Within RPBE on rescaled rev-vdW-DF2 geometries, N in place of one Ti atom in the top plane of the Si/Ti-terminated C54-TiSi2(131) surface (axes a < b < c, N relaxes off the site) (remark: the same calculation in rev-vdW-DF2 missed its lab check on pure metals; metastable, as the impurity lies lower away from the site) is found to have a formation energy of substitutional N at the Ti site relative to NH3(g) − 3/2 H2(g) and Ti(s) of 2.13 eV and a segregation energy relative to the equivalent site 4.6 Å below the surface (negative if this site is favored) of -2.46 eV.

Within RPBE on rescaled rev-vdW-DF2 geometries, the NiSi(010) slab with one W atom substituted at the Si site 1.6 Å below its Ni/Si-terminated surface (indexed with b < a < c) (remark: the same calculation in rev-vdW-DF2 missed its lab check on pure metals; a host atom moved far off its site; metastable, as a structure with a displaced host atom lies lower) is found to have a substitutional formation energy E_form (W supplied by solid tungsten, Si removed to solid silicon) of 1.90 eV and a segregation energy relative to the equivalent site 5.0 Å below the surface (negative if this site is favored) of -1.22 eV.

Within r2SCAN+rVV10 on rescaled rev-vdW-DF2 geometries, Al_Ru in RuAl(100) (Al termination, depth 1.3 Å) (remark: the same calculation in rev-vdW-DF2 missed its lab check on pure metals) is found to have a substitutional formation energy E_form (Al supplied by solid aluminum, Ru removed to solid ruthenium) of 1.10 eV and a segregation energy relative to the equivalent site 4.3 Å below the surface (negative if this site is favored) of 1.06 eV.

Rh at an Ta site in a-Ta50C25N25 (average over sites) was studied in RPBE on r2SCAN geometries (remark: not checked against measurements; a learned potential made the glass), where its substitutional formation energy referenced to bulk Rh and bulk Ta equals 0.98 eV.

the Ru_Mo defect 1.1 Å beneath the Si-terminated surface of tetragonal MoSi2(112) was studied in rev-vdW-DF2 (remark: this method missed its lab check on pure metals), where its substitutional formation energy E_form (Ru supplied by solid ruthenium, Mo removed to solid molybdenum) equals -0.32 eV and its segregation energy relative to the equivalent site 5.0 Å below the surface (negative if this site is favored) equals -0.39 eV.

Cu on Mo's site in amorphous MoN (mean over sites) was studied in r2SCAN meta-GGA (remark: not checked against measurements; a learned potential made the glass), where its substitutional formation energy referenced to bulk Cu and bulk Mo equals 1.78 eV.

Within RPBE on rescaled rev-vdW-DF2 geometries, Ni substituting for one Co atom at a depth of 3.8 Å in Co/Si-terminated CoSi2(110) (remark: the same calculation in rev-vdW-DF2 missed its lab check on pure metals) is found to have a substitution energy (Ni taken from ferromagnetic solid Ni, Co returned to ferromagnetic solid Co) of 0.05 eV.

the CoSi(100) slab with one Al atom substituted at the Si site 0.6 Å below its Co/Si-terminated surface was studied in RPBE on rescaled rev-vdW-DF2 geometries (remark: the same calculation in rev-vdW-DF2 missed its lab check on pure metals; the clean slab may be magnetic), where its substitutional formation energy E_form (Al supplied by solid aluminum, Si removed to solid silicon) equals 0.09 eV.

Cl substituting for one Al atom in the first atomic layer of Al-terminated γ-TiAl(110) (Miller indices refer to the four-atom cell, Cl relaxes away from the lattice site) was studied in RPBE on rescaled rev-vdW-DF2 geometries (remark: the same calculation in rev-vdW-DF2 missed its lab check on pure metals), where its reaction energy for substituting Cl for Al, consuming HCl(g) and yielding ½ H2(g) and Al(s) equals -0.04 eV and its segregation energy relative to the equivalent site 5.5 Å below the surface (negative if this site is favored) equals -2.90 eV.

Within r2SCAN+rVV10 on rescaled rev-vdW-DF2 geometries, As substituting for one Sc atom at a depth of 4.8 Å in Sc-terminated ScSi(010) (axes c < a < b) (remark: the same calculation in rev-vdW-DF2 missed its lab check on pure metals) is found to have a formation energy of substitutional As at the Sc site relative to AsH3(g) − 3/2 H2(g) and Sc(s) of 2.53 eV.

Zn in place of one Ir atom 0.6 Å below the Si-terminated IrSi(011) surface (axes b < a < c) was studied in RPBE on rescaled rev-vdW-DF2 geometries (remark: the same calculation in rev-vdW-DF2 missed its lab check on pure metals), where its substitutional formation energy E_form (Zn supplied by solid zinc, Ir removed to solid iridium) equals 0.80 eV.

Within rev-vdW-DF2, B in place of one Rh atom 0.7 Å below the stepped Rh(211) surface (B relaxes off the site) (remark: this method missed its lab check on pure metals; metastable, as a structure with a displaced host atom lies lower) is found to have a formation energy of substitutional B at the Rh site relative to BH3(g) − 3/2 H2(g) and Rh(s) of -0.86 eV and a segregation energy relative to the equivalent site 4.5 Å below the surface (negative if this site is favored) of -1.01 eV.